[HSE06] alpha-Al2O3 (R-3c), interstitial Ir, net spin 1 μB at charge 0 and 0 μB at charge -1, in a metastable form at charge 0 (remark: one charge is never the lowest (negative U)): total mass-weighted distortion ΔQ (0/-1) = 5.25 amu^½ Å, maximum atomic displacement between charge states 0 and -1 = 0.35 Å
[DD-r2SCAN] HfO2 (No. 29), Hf vacancy, net spin 0 μB at charge 0 and 1 μB at charge -1 (remark: the same atoms are lower as another defect): total mass-weighted distortion ΔQ (0/-1) = 6.36 amu^½ Å, maximum atomic displacement between charge states 0 and -1 = 1.05 Å
[HSE06] hexagonal GaN, Ni substitutional on Ga, net spin 3 μB at charge 0 and 2 μB at charge -1: total mass-weighted distortion ΔQ (0/-1) = 1.05 amu^½ Å, maximum atomic displacement between charge states 0 and -1 = 0.13 Å
[HSE06] interstitial-type O defect near the boundary of non-crystalline HfO2 on non-crystalline InGaZnO4, 3.9 Å into the amorphous HfO2 from interface 1, bonded to 3 Hf + 1 O at charge +2, bonded to 3 Hf at charge -2 (remark: one site in one model; a metastable level; the glass itself may hold the carrier; includes a wider rearrangement of the stack; the defect moves or rebonds away from this site; not converged with the cell's size; its depth differs with its charge; this method missed its lab check; includes rebonding): mass-weighted distortion ΔQ (-1/-2) = 44.5 amu^½ Å
[r2SCAN] quartz (SiO2) (No. 154), Ir substitutional on Si, net spin 0 μB at charge +1 and 1 μB at charge 0, in a metastable form at charge 0: total mass-weighted distortion ΔQ (+1/0) = 3.87 amu^½ Å, maximum atomic displacement between charge states +1 and 0 = 0.32 Å
[DD-r2SCAN] 4H-SiC, Rh substitutional on Si, on the hexagonal site of Si, net spin 0 μB at charge +1 and 1 μB at charge 0: total mass-weighted distortion ΔQ (+1/0) = 0.72 amu^½ Å, maximum atomic displacement between charge states +1 and 0 = 0.10 Å
[HISS] diamond cubic Si, C at an interstitial site complexed with substitutional As, net spin 1 μB at charge 0 and 0 μB at charge -1 (remark: it has rearranged away from the named sites): total mass-weighted distortion ΔQ (0/-1) = 0.91 amu^½ Å, maximum atomic displacement between charge states 0 and -1 = 0.06 Å
[HSE06] C (Fd-3m), Ge on C's site next to a vacancy of C, net spin 2 μB at charge 0 and 1 μB at charge -1: total mass-weighted distortion ΔQ (0/-1) = 0.22 amu^½ Å, maximum atomic displacement between charge states 0 and -1 = 0.02 Å
[HISS] β-Ga2O3, Pt substitutional on Ga, on the Ga site with 6 O neighbours at a mean 2.00 Å, net spin 0 μB at charge +1 and 1 μB at charge 0: total mass-weighted distortion ΔQ (+1/0) = 2.33 amu^½ Å, maximum atomic displacement between charge states +1 and 0 = 0.28 Å
[HISS] monoclinic ZrO2 (No. 14), Hg substitutional on Zr, net spin 0 μB at charge 0 and 1 μB at charge -1, in a metastable form at charge -1 (remark: one charge is never the lowest (negative U)): total mass-weighted distortion ΔQ (0/-1) = 7.32 amu^½ Å, maximum atomic displacement between charge states 0 and -1 = 0.46 Å
[r2SCAN] beta-Si3N4, interstitial Si, net spin 0 μB at charge -2 and 1 μB at charge -3: total mass-weighted distortion ΔQ (-2/-3) = 5.65 amu^½ Å, maximum atomic displacement between charge states -2 and -3 = 0.54 Å
[HISS] zinc-blende Si0.5Ge0.5 (No. 216), Si vacancy, an ordered alloy, net spin 2 μB at charge -2 and 1 μB at charge -3 (remark: the spin is unsure; one charge would lose its carrier to a band): total mass-weighted distortion ΔQ (-2/-3) = 3.54 amu^½ Å, maximum atomic displacement between charge states -2 and -3 = 0.22 Å